Calculated properties

1. ZrMo2 (100) [Fd-3m] on top of MgSe (100) [Fm-3m]: r²SCAN+rVV10 (remark: this method failed a lab check: work of separation) work of separation 2.13 J/m²
2. ZrSiSe (001) [P4/nmm] on top of Cu2ZnSiS4 (010) [Pmn21]: r²SCAN+rVV10 (remark: this method failed a lab check: work of separation) work of separation 0.33 J/m²
3. CdS (110) [F-43m] on top of BN (0001) [P63/mmc]: r²SCAN+rVV10 work of separation 0.24 J/m², shortest distance across 3.34 Å, interface dipole 0.31 eV
4. Cr2AlC (0001) [P63/mmc] on top of BiF3 (100) [Pnma]: r²SCAN+rVV10 (remark: this method failed a lab check: work of separation) work of separation 2.15 J/m²
5. AlP (100) [F-43m] on top of BaSiO3 (001) [P212121]: r²SCAN+rVV10 work of separation 1.29 J/m², shortest distance across 1.77 Å, interface dipole 3.21 eV
6. Al (100) [Fm-3m] on top of CoCr2O4 (110) [Fd-3m]: r²SCAN+rVV10 (remark: this method failed a lab check: work of separation) work of separation 2.22 J/m²
7. AlAs (110) [F-43m] on top of SrHfO3 (001) [Pnma]: r²SCAN+rVV10 work of separation 1.87 J/m², shortest distance across 1.78 Å, interface dipole 2.08 eV
8. LaMg (111) [Pm-3m] on top of Pd3Sn (111) [Pm-3m]: r²SCAN+rVV10 work of separation 2.70 J/m², shortest distance across 2.65 Å, contact potential -1.36 eV